{"formula": "C40 NbSi2", "sg": "P6222", "case": "(0001) surface, 6.6 Å film", "xc": "DFT (PBEsol)", "surface energy per unit area [J/m2]": 2.50}